Ge(111) with H termination away from the reaction site, reaction Cl* + H* → HCl(g) (recombinative desorption) at two neighbouring top atoms (Ge-Cl and Sn-H), 1.25 nm² cell by rev-vdW-DF2//r2SCAN+rVV10 (remark: not checked against measurements) -> energy of reaction to the separated products 1.53 eV
hydroxylated monoclinic ZrO₂(1̄11) with 4.5×10¹⁴ cm⁻² bridging OH groups, reaction O-H* + O-ZrBr3* → (O)2ZrBr2* + HBr (later ligand exchange; following O-H* + ZrBr4 → O-ZrBr3* + HBr; the grafted Zr is bonded to two O and one OH of the surface), 1.33 nm² cell by RPBE//r2SCAN+rVV10 (remark: not checked against measurements; may be largely strain; the initial surface has a lower form) -> energy of reaction to the separated products 0.84 eV, ΔE_rxn (adsorbed products, before desorption) 0.87 eV
the reaction SiCl2(CH3)2* → SiCl2CH3* + CH3* on Ni(111) by r2SCAN+rVV10//rev-vdW-DF2 (remark: not checked against measurements) -> reaction energy at infinite separation of the adsorbed species -0.88 eV
CH₃NCH₂_ads → CH₂NCH₂_ads + H_ads on aluminum-terminated Ni₂Al₃(101̄1) by rev-vdW-DF2 (remark: not checked against measurements) -> reaction energy at infinite separation of the adsorbed species 0.25 eV
the reaction Al(N(CH3)2)F* → Al(N(CH3)2)* + F* on Al/Ru-terminated RuAl(110) by rev-vdW-DF2 (remark: this method puts whole depositions too far uphill) -> reaction energy at infinite separation of the adsorbed species 0.95 eV
dissociation of MoP(PF₃)₂* into MoP(PF₃)* and PF₃* on Mo/N-terminated β-Mo₂N(001) by RPBE//rev-vdW-DF2 (remark: this method puts whole depositions too far uphill) -> reaction energy at infinite separation of the adsorbed species 0.29 eV
the reaction N2O* → N2* + O* on Rh(111) precovered with 2.5 Me-amd per nm², 1.57 nm² cell, Me-amd: N,N'-dimethylacetamidinate by r2SCAN+rVV10//rev-vdW-DF2 (remark: not checked against measurements; the slab's lower magnetic state isn't used) -> reaction energy at infinite separation of the adsorbed species -2.50 eV
hydroxylated hexagonal La₂O₃(0001) surface with 10.0 OH/nm², reaction O-H* + O-AlEt2* → (O)2AlEt* + C2H6 (later ligand exchange; following O-H* + AlEt3 → O-AlEt2* + C2H6; the grafted Al is bonded to one O and one OH of the surface), 1.20 nm² cell by rev-vdW-DF2//r2SCAN+rVV10 (remark: not checked against measurements; may be largely strain; other bonds change too) -> energy of reaction to the separated products -0.66 eV, ΔE_rxn (adsorbed products, before desorption) -0.88 eV, desorption energy of the gaseous product 0.22 eV
the reaction Ti(CH3)2Cp2* → Ti(CH3)2(Cp)* + (Cp)* on N/Ti-terminated TiN(100) by rev-vdW-DF2 (remark: this method puts whole depositions too far uphill) -> reaction energy at infinite separation of the adsorbed species -1.15 eV
the reaction Al(N(CH3)3)* → Al* + N(CH3)3* on Al/Cu-terminated η2-CuAl(001) (axes b < c < a) by RPBE//rev-vdW-DF2 (remark: this method puts whole depositions too far uphill) -> reaction energy at infinite separation of the adsorbed species 0.10 eV
cyclo[CH₂CH₂CH₂CHCH]_ads → cyclo[CH₂CH₂CHCHCH]_ads + H_ads at the Hf/N-terminated HfN(100) surface by optB88-vdW//rev-vdW-DF2 (remark: not checked against measurements) -> reaction energy at infinite separation of the adsorbed species -0.21 eV
Si₃N₄ (amorphous, surface NH₂: 4.3 nm⁻², surface NH: 4.3 nm⁻²), etch step (*N)3SiF + HF(g) + HF(g) → (*N)2SiF2 + *NH + HF(g) (HF breaking the Si-N back bond, with a second HF as the proton's relay), at the Si that starts bonded to F at 1.61, N at 1.74, N at 1.74 and N at 1.75 Å, whose 1.74 Å bond breaks, 1.16 nm² cell by rev-vdW-DF2//r2SCAN+rVV10 (remark: not checked against measurements; its edge-sharing tetrahedra may be unusually reactive; one patch of a glass that a learned potential made; one site of one small amorphous model; the surface is metastable, as it has a lower form) -> E_rxn (non-interacting products minus non-interacting reactants) -1.03 eV, energy of reaction from infinitely separated reactants to surface-bound products prior to desorption -1.42 eV, desorption energy of the gas-phase product 0.39 eV